LiYTe$_2$ (space group P-3m1, #164) / DFT-r2SCAN / volumetric mass density 5.05 g/cm^3 / energy relative to competing phases -28 meV per atom / E$_{coh}$ 4.10 eV atom⁻¹
OsIr$_2$ (space group P4/mmm, #123) / r2SCAN+rVV10 / volumetric mass density 22.70 g/cm^3 / energy relative to competing phases 39 meV per atom / E$_{coh}$ 7.89 eV atom⁻¹ / density of states at the Fermi level 0.80 per eV per atom
calcite-type zinc carbonate / DFT-r2SCAN / volumetric mass density 4.46 g/cm^3 / energy relative to competing phases -101 meV per atom / E$_{coh}$ 5.10 eV atom⁻¹ [measured: density 4398 kg/m³ (293 K)]
Ta$_6$S (space group C2/c, #15) / DFT-r2SCAN / volumetric mass density 15.16 g/cm^3 / energy relative to competing phases 2 meV per atom / E$_{coh}$ 7.50 eV atom⁻¹ / density of states at the Fermi level 0.55 per eV per atom [measured: density 15.21 g/cm³ (directly measured density)]